DFT results

HSE06 on r2SCAN geometries gives a Zn atom (bonded to 4 O; 3.21 Å from the defect) at interstitial H (charge -1; as H on metal; nearest metals Zn at 1.7 Å, In at 2.0 Å, Ga at 2.4 Å, Zn at 3.0 Å and Ga at 3.1 Å) in amorphous InGaZnO4 (cooled at 3 K/ps) (remark: such values missed their lab check; a learned potential made the glass; usually not the lowest form at this charge) a quadrupole coupling C_Q of ⁶⁷Zn of 12.7 MHz.